First-principles data

F solute atom at the [001] symmetric tilt Σ5 (310) grain boundary in face-centred cubic Ir, one segregated atom for every 0.94 nm² of boundary; PBEsol (remark: the same calculation in r2SCAN missed its lab check); impurity segregation energy from substitutional solution in bulk iridium, energetically most favourable site (negative if bound) -1.64 eV